First-principles data

| crystal | system | functional | remark | solution energy (taking up corundum and giving off monoclinic HfO2) [eV per Al] | magnitude of the change on doping in the vacuum-level step [eV] |
|---|---|---|---|---|---|
| free-standing HfO2 slab (parent phase: monoclinic P21/c, orientation: (-111), cation layers: 6) | 2×1 cell, bare, doped with 2 Al for Hf and 1 O vacancy per 87 Å² cell, dopants in the middle layers | r²SCAN on r²SCAN+rVV10 geometries | not checked against measurements | 1.599 | 0.03 |